We ran r2SCAN+rVV10 on the reaction Si-Si + HCl → Si-Cl + H-Si of one molecule with one Si-Si bond in x = 1.75 composition of a-SiOₓ modeled by Si40O70 (at one 2.35 Å bond picked for a low transition state, with the attacked Si bonded to 3 O and 1 Si, and the leaving Si to 3 O and 1 Si at angles of 105°, 112° and 116° to the bond, in the product) (remark: the glass is a bond-switching model) and found that its distance between the attacked and leaving Si atoms is 3.95 Å, its d(Si–Cl) between the attacked atom and the Cl from the molecule is 2.02 Å, its Cl–H distance (Cl from the molecule, H the transferred atom) is 4.84 Å and its Si···H distance (leaving atom to transferred atom) is 1.46 Å.